DFT results

adsorbed H₂O on Ru(0001) with preadsorbed O at 7.9 atoms/nm², 1.02 nm² cell | rev-vdW-DF2 | net charge of the adsorbed species by Bader analysis 0.10 e | adsorption-induced work function shift Δφ -0.57 eV | highest adsorbate normal-mode frequency (harmonic approximation) 3613 1/cm